Formula; Symmetry; System; Theory; Remark; Transverse orbital magnetoresistance Δρ/ρ at Bλ = 100 T nm (averaged over three axes) [%]; Transverse orbital magnetoresistance Δρ/ρ at Bλ = 1000 T nm (averaged over three axes) [%]; Three-axis-averaged longitudinal orbital magnetoresistance at Bλ = 100 T·nm [%]; Three-axis-averaged longitudinal orbital magnetoresistance at Bλ = 1000 T·nm [%]
RuB2-type OsB₂; -; r2SCAN cell and atomic positions, with b > c > a; PBEsol + Boltzmann transport with a constant mean free path; not checked against measurements; 0.68; 25; 0.18; 6.4
Pt₂W; Immm; r2SCAN-relaxed structure, a < b < c; PBEsol + Boltzmann transport with a constant mean free path; not checked against measurements; 0.62; 25; 0.34; 12
Rh₅Y; P6/mmm; r2SCAN-relaxed structure; LAK + Boltzmann transport with a constant mean free path; not checked against measurements; 3.6; 64; 1.8; 23
Bi2Ta3S6; P63/mcm; r2SCAN structure; PBEsol + Boltzmann transport with a constant mean free path; not checked against measurements; 1.6; 26; 0.17; 2.6
RhAs; Pnma; relaxed using the r2SCAN functional, b the shortest axis and c the longest; LAK + Boltzmann transport with a constant mean free path; not checked against measurements; 1.6; 46; 0.78; 17
Rh₅Sc₃B₂; P4/mbm; r2SCAN-relaxed structure; LAK + Boltzmann transport with a constant mean free path; not checked against measurements; 3.1; 68; 1.7; 38
SnCuLu; P6₃mc; r2SCAN-relaxed structure; r²SCAN + Boltzmann transport with a constant mean free path; not checked against measurements; 0.94; 64; 0.14; 5.0
MgCu4Sn; F-43m; r2SCAN structure; HSE06 + Boltzmann transport with a constant mean free path; not checked against measurements; 1.3; 63; 0.43; 11